Task: estimate the B3LYP-D4/C-PCM result for the first transition state (TS1) in the aqueous reaction of F⁻ with Si(GeH3)(OH)2-GeH3 (SiGe model cluster, Si-Ge scission) (1 further explicit water, etchant at 1 mol/L, associative path; at this point: Si-F forms).
Answer: Si–Ge distance to the leaving group 2.391 Å, imaginary frequency (absolute value) 89 1/cm, r(Si–F, forming) 2.405 Å and angle between the forming bond and the leaving-group bond 77 deg

Q: What does B3LYP-D4/C-PCM give for the second transition state in the aqueous oxidation of the Si-Ge bond of Si(GeH3)(OH)2-GeH3 (a cluster model of SiGe) by HO2⁻ (6 further explicit waters, etchant at 1 mol/L, multistep oxidation; at this point: Ge-O forms, Si-Ge breaks, O-O breaks and H transfer)?
A: The Si–Ge distance to the leaving group is 2.550 Å and the imaginary frequency (absolute value) is 447 1/cm.

Q: What does B3LYP-D4/C-PCM give for the second transition state in the aqueous oxidation of the Si-Ge bond of Si(OH)2-Ge on an edge of a ten-atom cage cut from silicon and capped with H, as on a (100) face, with Si elsewhere (a cluster model of SiGe) by H2O2 (3 further explicit waters, etchant at 1 mol/L, multistep oxidation; at this point: 2 H transfers)?
A: The Si–Ge distance to the leaving group is 2.460 Å and the imaginary frequency (absolute value) is 512 1/cm.

Task: estimate the B3LYP-D4/C-PCM result for aqueous Si(OH)2-Ge on an edge of a ten-atom cage cut from silicon and capped with H, as on a (100) face, with Si elsewhere (reactant state, dash marks the bond to be attacked).
Answer: Si–Ge distance to the leaving group 2.400 Å

Q: What does B3LYP-D4/C-PCM give for the first transition state in the aqueous oxidation of the Si-Ge bond of Si(GeH3)2(OH)-GeH3 (a cluster model of SiGe) by H2O2 with F⁻ (3 further explicit waters, etchant at 1 mol/L, its parts already together, multistep oxidation; at this point: Si-O forms and H transfer)?
A: The Si–Ge distance to the leaving group is 2.400 Å, the imaginary frequency (absolute value) is 123 1/cm, the r(Si–O, forming) is 2.284 Å and the angle between the forming bond and the leaving-group bond is 85 deg.

Q: What does B3LYP-D4/C-PCM give for IM3 in the aqueous-phase reaction of HF2⁻ with the Si-Ge bond of SiH2(GeH3)-GeH3 (SiGe cluster model) (6 further explicit waters, etchant at 1 mol/L, associative path; at this point: with the bond broken and a new group on the center)?
A: The Si–Ge distance to the leaving group is 6.711 Å.

Q: What does B3LYP-D4/C-PCM give for the third intermediate in the aqueous cleavage of the Si-Ge bond of SiH-Ge at a corner of a ten-atom cage cut from silicon and capped with H, as on a (111) face, with Si elsewhere (a cluster model of SiGe) by F⁻ (3 further explicit waters, etchant at 1 mol/L, associative path; at this point: with the bond broken and a new group on the center)?
A: The Si–Ge distance to the leaving group is 4.450 Å.